DFT results

RPBE//r²SCAN+rVV10 predicts that initially bare monoclinic ZrO2(-111), after adsorbing 0.8 HF per nm² (1.33 nm² cell) has a change in vacuum level on surface modification, aligned to the potential in the slab interior of -0.07 eV.